Crystal  System  Method  Lowest Hirshfeld atomic spin density among the Cl atoms  max. Hirshfeld spin on any one Cl atom
gaseous Ti(SiH3)Cl3⁻  doublet, anion of: trichloro(silyl)titanium  ωB97X-D3(BJ)  0.00  0.03
gaseous TaFCl4⁻  doublet, anion of: tetrachlorofluorotantalum  ωB97X-D3(BJ)  0.05  0.06
gaseous B(CH2SiMe3)Cl2⁺  doublet, cation of: dichloro(trimethylsilylmethyl)borane  ωB97X-D3(BJ)  0.00  0.01
gaseous [(ZnCl2)2]⁻  doublet, rearranged, anion of: zinc dichloride dimer  ωB97X-D3(BJ)  0.00  0.06